{"formula": "gaseous CoF(CO)2", "case": "name: dicarbonylfluorocobalt", "xc": "ωB97X-D3(BJ)", "Co–F distance [Å]": 1.797, "centre-to-ligand Co–C distance [Å]": 1.884, "θ_C-Co-C [deg]": 100, "C–Co–F angle [deg]": 130}
{"formula": "gaseous CoF(NH2)⁺", "case": "quintet, cation of: amidofluorocobalt", "xc": "ωB97X-D3(BJ)", "remark": "a ground state's spin is unsure", "Co–F distance [Å]": 1.699, "Co–N distance [Å]": 1.890, "F–Co–N angle [deg]": 154}